Simulation summary

* Ni₃ZnB₂(001) in C2/m: RPBE DFT (RPBE) adsorption energy for H* -0.01 eV
* ZrIrSi in Pnma, (101) surface: RPBE DFT (RPBE) adsorption energy for H* -0.761 eV
* ScHf$_{2}$Sb in Cmcm, (010) surface: RPBE DFT (RPBE) adsorption energy for H* -0.06 eV
* Hf$_{3}$Si$_{2}$ in P4/mbm: RPBE DFT (RPBE) adsorption energy for H* -1.075 eV